Computed values

At the r²SCAN level, RbPd₄S₂(100) (P4₂/mnm, No. 136) shows a work function Φ of 3.20 eV.

At the GGA-PBEsol level, HfPtGe(210) (Pnma, No. 62) shows a work function Φ of 4.46 eV.

According to r²SCAN, the (10-12) surface of Na3Sc2Pb3 (P63/mcm) has a work function Φ of 3.40 eV.

At the r²SCAN level, pentatungsten trisilicide(112) (I4/mcm, No. 140) shows a work function Φ of 4.40 eV.

According to r²SCAN, TaPt₃(001) (Pmmn, No. 59) has a work function Φ of 5.24 eV.

According to r²SCAN, the (11-1) surface of Sr2Zn2In (C2/c) has a work function Φ of 2.94 eV.

At the GGA-PBEsol level, Nb₄AlC₃ MAX phase(101̄0) shows a work function Φ of 3.97 eV.

According to r²SCAN, α-ThSi2-type lanthanum disilicide(105) (I4₁/amd, No. 141) has a work function Φ of 3.60 eV.

According to r²SCAN, HfVTc(121) (Imma, No. 74) has a work function Φ of 3.98 eV.

According to r²SCAN, Co₁₃Ir₂(112̄) (P1̄, No. 2) has a work function Φ of 5.11 eV.

According to r²SCAN, VMn₂B₄(110) (Immm, No. 71) has a work function Φ of 4.72 eV.

According to r²SCAN+rVV10, La₃MgO(111) (Pm3̄m, No. 221) has a work function Φ of 3.27 eV.

According to r²SCAN, Ti₃MoC₃(010) (Cmcm, No. 63) has a work function Φ of 4.01 eV.

At the r²SCAN level, Ti₂NbSi(210) (P4₂/n, No. 86) shows a work function Φ of 4.08 eV.

At the r²SCAN level, Zr₃Nb₂Ga₃(101̄2) (P6₃/mcm, No. 193) shows a work function Φ of 4.07 eV.

According to r²SCAN+rVV10, Y₇HgS₅(130) (Cmcm, No. 63) has a work function Φ of 2.86 eV.